{"compound": "(001)-oriented YP surface", "space_group": "Fm-3m", "system": "11.2 Å film", "method": "PBEsol", "surface formation energy [J/m^2]": 0.85}
{"compound": "(100)-oriented Sr2ZrTiO6 surface", "space_group": "I4/m", "system": "8.5 Å film", "method": "PET-OMat-S (machine-learned potential)", "surface formation energy [J/m^2]": 0.95}
{"compound": "(010)-oriented SnS surface", "space_group": "Pnma", "system": "8.1 Å film", "method": "PBE", "remark": "doubtful: it includes the strain energy of another functional's geometry", "surface formation energy [J/m^2]": 0.29}
{"compound": "fcc Yb", "space_group": "Fm-3m", "system": "(001) surface, 10.7 Å film", "method": "r²SCAN", "surface formation energy [J/m^2]": 0.52}
{"compound": "(100)-oriented NaAu2CdGe2 surface", "space_group": "Imm2", "system": "4.3 Å film", "method": "PBEsol", "surface formation energy [J/m^2]": 0.87}
{"compound": "(110)-oriented RuIrSi2 surface", "space_group": "P4/mmm", "system": "19.0 Å film", "method": "r²SCAN", "surface formation energy [J/m^2]": 0.54}
{"compound": "(010)-oriented TiCrO4 surface", "space_group": "Cmmm", "system": "9.7 Å film", "method": "PET-OMat-S (machine-learned potential)", "surface formation energy [J/m^2]": 0.48}
{"compound": "(100)-oriented ThPd2Si2 surface", "space_group": "I4/mmm", "system": "8.4 Å film", "method": "LDA", "surface formation energy [J/m^2]": 1.93}
{"compound": "(11-20)-oriented Pb3Ge2Si surface", "space_group": "P3m1", "system": "4.5 Å film", "method": "PW91", "surface formation energy [J/m^2]": 0.45}
{"compound": "Heusler VMn2Al", "space_group": "Fm-3m", "system": "(110) surface, 6.1 Å film", "method": "SevenNet-l3i5 (machine-learned potential)", "surface formation energy [J/m^2]": 2.23}
{"compound": "(111)-oriented cubic CaF2 surface", "system": "18.8 Å film", "method": "LDA", "remark": "doubtful: it includes the strain energy of another functional's geometry", "surface formation energy [J/m^2]": 0.59, "measured": "surface energy = 0.45 J/m² ((111) face, 298 K)"}
{"compound": "(001)-oriented rocksalt LaAs surface", "space_group": "Fm-3m", "system": "15.5 Å film", "method": "PET-OMAD-S (machine-learned potential)", "surface formation energy [J/m^2]": 0.48}
{"compound": "(100)-oriented wurtzite-derived ZnSiN2 surface", "system": "13.1 Å film", "method": "PBE", "remark": "doubtful: it includes the strain energy of another functional's geometry", "surface formation energy [J/m^2]": 2.12}
{"compound": "(11-20)-oriented GaAl4As5 surface", "space_group": "R3m", "system": "6.1 Å film", "method": "LDA", "remark": "doubtful: it includes the strain energy of another functional's geometry", "surface formation energy [J/m^2]": 0.94}
{"compound": "(110)-oriented MgGeP2 surface", "space_group": "I-42d", "system": "8.2 Å film", "method": "PBEsol", "surface formation energy [J/m^2]": 0.80}
{"compound": "(010)-oriented Ti3MoN2 surface", "space_group": "Imm2", "system": "6.3 Å film", "method": "PBE", "surface formation energy [J/m^2]": 1.88}
{"compound": "(010)-oriented PdNiSi2 surface", "space_group": "Pmn2_1", "system": "10.7 Å film", "method": "SevenNet-l3i5 (machine-learned potential)", "surface formation energy [J/m^2]": 1.27}
{"compound": "(11-20)-oriented Ti2CN surface", "space_group": "R-3m", "system": "4.5 Å film", "method": "PBE", "surface formation energy [J/m^2]": 3.28}
{"compound": "(100)-oriented NbWO4 surface", "space_group": "Cmmm", "system": "13.9 Å film", "method": "PET-MAD-S 1.6 (machine-learned potential)", "surface formation energy [J/m^2]": 1.83}
{"compound": "(010)-oriented Cd5S3Se2 surface", "space_group": "Cm", "system": "4.3 Å film", "method": "PBE", "surface formation energy [J/m^2]": 0.25}
{"compound": "(100)-oriented WSnO4 surface", "space_group": "Cmmm", "system": "10.2 Å film", "method": "PET-OMat-S (machine-learned potential)", "surface formation energy [J/m^2]": 1.92}
{"compound": "(100)-oriented Sc4InN5 surface", "space_group": "C2/m", "system": "18.4 Å film", "method": "PET-OMAD-S (machine-learned potential)", "surface formation energy [J/m^2]": 3.22}
{"compound": "(001)-oriented WCr2Si6 surface", "space_group": "C222", "system": "19.2 Å film", "method": "PBEsol", "remark": "doubtful", "surface formation energy [J/m^2]": 2.13}
{"compound": "(11-20)-oriented wurtzite BN surface", "system": "3.8 Å film", "method": "PBE", "surface formation energy [J/m^2]": 2.45}